Calculations on PtTl₂F₆ [P3̄m1] with BEEF-vdW yield an E_form of -1.80 eV atom⁻¹.

With r²SCAN, we obtain for Ge₇Si₆C [R3m] an E_form of 0.18 eV atom⁻¹.

With MACE-MPA-0 (machine-learned potential), we obtain for InRu₂P [Cmcm] (remark: doubtful: it relaxed to a cell whose proportions differ from the given one's by over 8%) an E_form of -0.36 eV atom⁻¹.

Calculations on LaIr₃B [Pm3̄m] with r²SCAN (remark: doubtful: it includes the strain energy of another functional's geometry) yield an E_form of -0.54 eV atom⁻¹.

Calculations on Au₂CuSn [P4/mmm] with r²SCAN+rVV10 yield an E_form of 0.03 eV atom⁻¹.

With r²SCAN, we obtain for LuInPbCl₆ [P312] an E_form of -1.80 eV atom⁻¹.

Calculations on Rb₂K₂Ag₂AsP [P1] (P1 ordering, 67% unlike pairs) with r²SCAN yield an E_form of -0.46 eV atom⁻¹.

With MACE-MPA-0 (machine-learned potential), we obtain for MgLa₃Ru [Pm3̄m] an E_form of -0.17 eV atom⁻¹.

Calculations on Co3Pb2Al [I4/mmm] with PBEsol yield an E_form of 0.28 eV atom⁻¹.

With PBEsol+D3(BJ), we obtain for InSnPS₆ [R3] (remark: doubtful: it includes the strain energy of another functional's geometry) an E_form of -0.42 eV atom⁻¹.

Calculations on Ta5W4Al [P4/mmm] with HSE06 yield an E_form of -0.15 eV atom⁻¹.

Calculations on Ag2In3Bi [Fmm2] with PBEsol yield an E_form of -0.02 eV atom⁻¹.

Calculations on Sc4AsTeSeS [P2/m] with PET-OMAD-S (machine-learned potential) yield an E_form of -1.62 eV atom⁻¹.

With SCAN, we obtain for HfWB₂ [Amm2] (remark: doubtful: it includes the strain energy of another functional's geometry) an E_form of -0.65 eV atom⁻¹.

Calculations on SrMnNiGe₂ [F222] (ordered F222 structure) with r²SCAN yield an E_form of -0.47 eV atom⁻¹.

Calculations on Mg₄Hg₃S₆Se [R3m] with r²SCAN yield an E_form of -1.00 eV atom⁻¹.